Calculated properties

Formula  Method  TS Zr···Cl distance (bond cleavage) [angstrom]  r(Cl···Al) of the newly forming bond in the transition structure [angstrom]  Modulus of the imaginary harmonic frequency of the transition structure on a rigid slab [1/cm]  Total net Bader charge of the adsorbed species in the TS geometry [e]  Zero-point vibrational energy correction to the forward reaction barrier [eV]
reaction ZrCp2Cl2* + Al(N(CH3)2)2* → ZrCp2Cl* + Al(N(CH3)2)2Cl* on Al-terminated D023-ZrAl3(110)  rev-vdW-DF2  2.69  3.53  20  -1.38  0.02